Calculated properties

HSEsol run on SSr, (001)-cut slab, approximately 15 Å thick, with Cd on the outermost Sr sites finished: CBM depth below vacuum = 5.34 eV
HSE run on AgBaGaMg(11-20) (R3m), film 7.0 angstroms in thickness finished: work function φ = 3.45 eV
rev-vdW-DF2 run on S8SnZr4 (R-3m), substitutional Bi impurity at the Zr site (BiZr) (site 1 of 2), 1/8 substitution (remark: doubtful: it includes the strain energy of another functional's geometry) finished: substitution energy E_sub = 4.12 eV
GGA-PBEsol run on SrRu2GeAs (I4mm) finished: DOS near E_F (about ±0.4 eV) = 0.498 states/eV per atom
r²SCAN run on Sc2Co2Si (Immm), (100) surface, 3.8 Å film finished: DOS near E_F (about ±0.2 eV) = 0.802 states/eV per atom
GGA-PBEsol run on AgBi2FS3(010) (P2_1/m), film 5.9 angstroms in thickness finished: calculated band-gap energy = 0.78 eV
r²SCAN run on CuMoO4 (Cmcm), neutral vacancy on the Mo sublattice (VMo), calculated in a cell of 36 atoms finished: total spin moment per cell = 10 μB, maximum site-projected spin moment = 0.969 μB
r²SCAN+rVV10 run on Br5IMg2Mn (Cm) (remark: doubtful) finished: electron effective mass m* = 2.11 m_e
PET-OMAD-S (machine-learned potential) run on N2Ti5V3 (I4/mmm) finished: arithmetic mean of the Voigt and Reuss shear moduli = 74.66 GPa, Hill Young's modulus E_H = 197.9 GPa, frequency of the highest optical mode at Γ in the computed cell = 689.5 cm^-1, VRH Poisson's ratio = 0.325, aggregate compressional wave velocity V_P = 7.366 km s⁻¹, transverse sound velocity v_t of the polycrystalline aggregate = 3.749 km s⁻¹
HSE run on Sc4SiTe3 (I4/mmm), substitutional Ni impurity at the Si site (NiSi), 1/4 substitution finished: DOS near E_F (about ±0.4 eV) = 0.331 states/eV per atom
HSE run on PtAu4 (I4/m), (101) surface, 3.4 Å film finished: calculated band-gap energy = 0.00 eV
r²SCAN run on C14 V2Zr, substitutional Ti impurity at the vanadium site (Ti_V) (site 2 of 2), 1/24 substitution finished: length of lattice vector c = 8.191 angstrom, ⟨d⟩ from the doped site to its 6 NNs = 2.706 angstrom, change in average atomic volume = 0.760 %